DFT results

| Crystal | Space group | Functional | Electron effective mass [m₀] |
|---|---|---|---|
| monoclinic BeB2CN4 | Cm | r2SCAN+rVV10 | 0.85 |